- cubic YMgAgAu (space group F-43m, cubic): r²SCAN volume 20.7 Å³/atom
- V6W2Al (space group C2/m): r²SCAN volume 14.1 Å³/atom
- triclinic RbBa2CrCl8 (space group P-1, triclinic): r2SCAN+U+rVV10 volume 28.0 Å³/atom
- monoclinic Na3Ca2UTe6 (space group C2/m, monoclinic): r2SCAN+rVV10 volume 31.7 Å³/atom